First-principles data

We ran HSE06 on Sr₃MgZr₄O₁₂ [No. 111] and found that its crystallographic density Dx is 5.222 g/cm³, its average distance from each atom to its closest neighbor is 2.162 Å, its a is 5.695 Å, its cell parameter along the c axis is 8.275 Å and its mean distance between the magnesium site and the 4 closest atoms is 2.322 Å.

We ran r²SCAN on ordered Hg₂SnS₁.₅Te₁.₅ [No. 156] and found that its crystallographic density Dx is 8.226 g/cm³, its average distance from each atom to its closest neighbor is 2.885 Å, its a is 4.171 Å, its cell parameter along the c axis is 20.35 Å and its d_avg (Hg site to first-shell neighbours) is 2.902 Å.

When Cu₅Al₆ [No. 71] is calculated with r²SCAN, the crystallographic density Dx is 5.314 g/cm³, the average distance from each atom to its closest neighbor is 2.516 Å, the a is 4.112 Å, the b is 5.926 Å, the cell parameter along the c axis is 12.30 Å and the d_avg (Cu site to first-shell neighbours) is 2.684 Å.

We ran HSE06 on Ag3AuZn2O8 [P-1] and found that its crystallographic density Dx is 7.847 g/cm³, its average distance from each atom to its closest neighbor is 1.997 Å, its a is 5.623 Å, its b is 5.686 Å, its cell parameter along the c axis is 6.440 Å and its mean distance between the zinc site and the 8 closest atoms is 2.419 Å.

We ran r²SCAN on NbCo₂NiSi₅ [No. 156] and found that its crystallographic density Dx is 5.629 g/cm³, its average distance from each atom to its closest neighbor is 2.315 Å, its a is 3.827 Å, its cell parameter along the c axis is 9.532 Å and its mean distance between the niobium site and the 10 closest atoms is 2.624 Å.

We ran PBEsol on ordered TaMn₂Ge₀.₅Si₀.₅ [No. 123] and found that its crystallographic density Dx is 11.20 g/cm³, its average distance from each atom to its closest neighbor is 2.521 Å, its a is 4.240 Å, its cell parameter along the c axis is 5.628 Å and its mean distance between the tantalum site and the 14 closest atoms is 2.741 Å.

When MnS₂ [No. 164] is calculated with rev-vdW-DF2, the crystallographic density Dx is 3.886 g/cm³, the average distance from each atom to its closest neighbor is 2.323 Å, the a is 3.318 Å, the cell parameter along the c axis is 5.335 Å and the mean distance between the sulfur site and the 3 closest atoms is 2.323 Å. Measurements on MnS2 (pyrite type (C2), Pa-3) find a density of 3.465 g/cm³.

When Nb8Fe [I4/mmm] is calculated with r²SCAN, the crystallographic density Dx is 8.644 g/cm³, the average distance from each atom to its closest neighbor is 2.754 Å, the a is 9.707 Å, the cell parameter along the c axis is 3.259 Å and the mean distance between the iron site and the 8 closest atoms is 2.729 Å.

We ran r2SCAN+rVV10 on Pb₅Se₆ [No. 166] and found that its crystallographic density Dx is 8.026 g/cm³, its average distance from each atom to its closest neighbor is 2.966 Å, its a is 4.298 Å, its cell parameter along the c axis is 58.59 Å and its mean distance between the lead site and the 6 closest atoms is 3.033 Å.

When Mn₄FeAl₂O [No. 164] is calculated with PBEsol, the crystallographic density Dx is 6.515 g/cm³, the average distance from each atom to its closest neighbor is 2.306 Å, the a is 2.631 Å, the cell parameter along the c axis is 14.70 Å and the mean distance between the manganese site and the 3 closest atoms is 2.232 Å.

We ran PBEsol on LaSmBiO₂ [No. 123] and found that its crystallographic density Dx is 7.888 g/cm³, its average distance from each atom to its closest neighbor is 2.579 Å, its a is 3.966 Å, its cell parameter along the c axis is 14.19 Å and its mean distance between the samarium site and the 4 closest atoms is 2.304 Å.

We ran r²SCAN on IrIn₄ [No. 229] and found that its crystallographic density Dx is 8.888 g/cm³, its average distance from each atom to its closest neighbor is 2.704 Å, its a is 6.244 Å and its mean distance between the iridium site and the 8 closest atoms is 2.704 Å.

When Ga₆S₂OSe₆ [No. 44] is calculated with HSE06, the crystallographic density Dx is 4.462 g/cm³, the average distance from each atom to its closest neighbor is 2.214 Å, the a is 11.24 Å, the b is 11.52 Å, the cell parameter along the c axis is 5.587 Å and the d_avg (Ga site to first-shell neighbours) is 2.318 Å.

We ran PBEsol on CdSn3S3Te [R3m] and found that its crystallographic density Dx is 4.744 g/cm³, its average distance from each atom to its closest neighbor is 2.584 Å, its a is 7.783 Å, its cell parameter along the c axis is 13.86 Å and its mean distance between the tin site and the 4 closest atoms is 2.890 Å.

We ran r²SCAN on ordered Ca₂PBr₀.₅I₀.₅ [No. 166] and found that its crystallographic density Dx is 3.123 g/cm³, its average distance from each atom to its closest neighbor is 2.959 Å, its a is 4.270 Å, its cell parameter along the c axis is 43.34 Å and its mean distance between the phosphorus site and the 6 closest atoms is 2.845 Å.

When Cu2TiS3 [Cc] is calculated with PBEsol, the crystallographic density Dx is 4.153 g/cm³, the average distance from each atom to its closest neighbor is 2.254 Å, the a is 6.369 Å, the b is 11.05 Å, the cell parameter along the c axis is 6.519 Å and the ∠(a, c) of the conventional cell is 109.1 deg.

When InAs [No. 194] is calculated with r²SCAN, the crystallographic density Dx is 6.754 g/cm³, the average distance from each atom to its closest neighbor is 2.858 Å, the a is 3.994 Å, the cell parameter along the c axis is 6.755 Å and the mean distance between the indium site and the 6 closest atoms is 2.858 Å. Experimentally, InAs (zincblende, F-43m) has a density of 5.67 g/cm³ (300 K).

We ran r²SCAN on Ga2O3 [C2/m] and found that its crystallographic density Dx is 5.592 g/cm³, its average distance from each atom to its closest neighbor is 1.849 Å, its a is 14.83 Å, its b is 3.089 Å, its cell parameter along the c axis is 8.588 Å and its ∠(a, c) of the conventional cell is 122.0 deg. As measured, Ga2O3 (α, corundum, R-3c) has a density of 6.4666 g/cm³.

We ran HSE06+D3 on SnSSe [Cmc21] and found that its crystallographic density Dx is 5.064 g/cm³ and its average distance from each atom to its closest neighbor is 2.613 Å.

When Cr₄Al₂₃ [No. 194] is calculated with r²SCAN, the crystallographic density Dx is 3.353 g/cm³, the average distance from each atom to its closest neighbor is 2.592 Å, the a is 7.545 Å, the cell parameter along the c axis is 16.65 Å and the mean distance between the chromium site and the 12 closest atoms is 2.636 Å.

We ran r²SCAN on Pb₄Po₃Te [No. 221] and found that its crystallographic density Dx is 9.001 g/cm³, its average distance from each atom to its closest neighbor is 3.318 Å, its a is 6.635 Å and its mean distance between the lead site and the 6 closest atoms is 3.318 Å.

We ran PBEsol on Fe₄PtMn₃ [No. 12] (remark: doubtful) and found that its crystallographic density Dx is 10.83 g/cm³, its average distance from each atom to its closest neighbor is 2.427 Å, its a is 8.011 Å, its b is 3.515 Å, its cell parameter along the c axis is 7.066 Å and its ∠(a, c) of the conventional cell is 116.0 deg.

When LaLuP₂ [No. 74] is calculated with r²SCAN, the crystallographic density Dx is 6.355 g/cm³, the average distance from each atom to its closest neighbor is 2.867 Å, the a is 8.221 Å, the b is 11.63 Å and the cell parameter along the c axis is 8.217 Å.

We ran rev-vdW-DF2 on ordered Hf₀.₅Zr₀.₅MoS₂Se₂ [No. 12] and found that its crystallographic density Dx is 6.037 g/cm³, its average distance from each atom to its closest neighbor is 2.539 Å, its a is 24.48 Å, its b is 3.453 Å, its cell parameter along the c axis is 6.067 Å and its ∠(a, c) of the conventional cell is 103.7 deg.